First-principles data

* clean (110) facet of GaP, etch step *PH2 + *PH → *P + PH3(g) (PH3 forming from PH2 and a neighbouring PH; once the site has reacted with 3 HBr), 1.25 nm² supercell: rev-vdW-DF2//r2SCAN+rVV10 (remark: not checked against measurements; the initial surface may have a lower form; the product's form varies between like surfaces) ΔE<sub>r</sub> (final state: separated products) 1.90 eV, energy change to the adsorbed products prior to desorption 1.06 eV